Simulation summary

compound	symmetry	functional	volume [Å3/atom]
tetragonal InZnBa2	I4/mmm	DFT-r2SCAN	37